First-principles data

r2SCAN meta-GGA gives Ca$_{2}$ReOs$_{3}$ (space group P6$_{3}$/mmc) (remark: the magnetic order is undecided) a net magnetic moment of 0.1 μB/atom.